Calculated properties

Formula & Space group & System & Method & Remark & E$_f$ [eV] \\
\hline
ZnNbF6 & P312 & neutral H interstitial, 24-atom cell, from the pure elements & MACE-MPA-0 (machine-learned potential) & - & 0.81 \\
Pb3CdSn2Te6 & Pm & neutral Te vacancy (next to 2 Cd, 2 Pb and 2 Sn), 24-atom cell, from the pure elements & r2SCAN & - & 2.29 \\
Ca$_3$AsP$_2$ & #189 & neutral interstitial N atom (N$_\text{i}$), supercell size: 36 atoms, reference: pure elements & optPBE-vdW & doubtful: it includes the strain energy of another functional's geometry & 0.27 \\
HfTi5Nb2N8 & I4/mmm & neutral N interstitial, 32-atom cell, from the pure elements & PET-MAD-S 1.6 (machine-learned potential) & - & 3.77 \\
Ru3Pt4NiAl4 & Cm & neutral Al vacancy (next to 3 Al, 4 Pt and 3 Ru), 36-atom cell, from the pure elements & HSE06 & doubtful: it includes the strain energy of another functional's geometry & 1.45 \\
Mo$_3$Rh$_5$ & #38 & neutral Rh vacancy defect (Vac$_\text{Rh}$) (site 3 of 3), supercell of 32 atoms, under rhodium-rich conditions & r2SCAN & - & 3.02 \\
TiMo5PtAl & Pmm2 & neutral Ti vacancy, 32-atom cell, from the pure elements & r2SCAN & - & 3.45 \\
RuPtNi$_2$Al$_2$ & #99 & neutral Ru vacancy defect (Vac$_\text{Ru}$), supercell size: 24 atoms, reference: pure elements & r2SCAN & - & 0.95 \\